one Ti adatom on the Ta(110) surface biaxially compressed by 1.5% by r2SCAN+rVV10 (remark: functionals disagree on its spin) -> nearest-neighbor Ta distance at the lowest-energy site 2.64 angstrom, adatom height at the lowest-energy site, relative to the outermost atom of the clean surface 2.00 angstrom, Bader charge in the most favourable adsorption site 0.56 e, adatom spin moment magnitude (Hirshfeld) at the preferred adsorption site 1.64 μB